Computed values

With r²SCAN, we obtain for CoIrSe6 (space group P-1) an interband ε2 (0.5 eV) of 6.7, an interband ε2 (0.75 eV) of 11, an interband ε2 (1 eV) of 14, an interband ε2 (1.25 eV) of 14, an interband ε2 (1.5 eV) of 18 and an interband ε2 (2 eV) of 17.